First-principles data

- CaLa2Zn3 (space group P4/mmm), neutral V_Ca defect, supercell of 24 atoms: r²SCAN+SOC DOS near EF (about ±0.4 eV) 0.788 states/eV per atom
- Rb2TaCl6 (space group Fm-3m), (111) surface, 5.7 Å film: LDA (remark: doubtful: it includes the strain energy of another functional's geometry) surface energy per unit area 0.2 J/m^2
- Ni2Si(100) (space group P4/nmm), 11.9 Å thin film: r2SCAN nearest-neighbor distance averaged over all atoms 2.236 Å, separation of the film's two opposite outermost atomic planes 10.31 Å, minimum distance between any two atoms 2.214 Å
- BeZnS2 (space group Pmn21), (010) surface, 14.5 Å film: HSE12s electron affinity (EA) 2.8 eV
- Ba3O9Ta2Zr (space group P4/mmm): AM05 DOS near EF (about ±0.4 eV) 0.191 states/eV per atom
- delta-Al3Ni2: AM05 DOS near EF (about ±0.4 eV) 0.292 states/eV per atom
- PdTa5 (space group P-1): HSE06 volume 18 A^3/atom
- LaPd4Zn8 (space group C2/m), Cd_Zn defect (14-fold site), 1 out of 16: r²SCAN+rVV10 ΔE_sub 0.1 eV